crystal	system	theory	remark	defect level (+1/0) above E_V of 4H-SiC [eV]
near-interface Si_C in SiO2/4H-SiC (polar faces)	4H-SiC(000-1) C face against SiO2, interface 2, 5.8 Å into the 4H-SiC, 4 Si nearest neighbours	TASK	one site in one model; the same calculation in HSE06 missed its lab check	0.14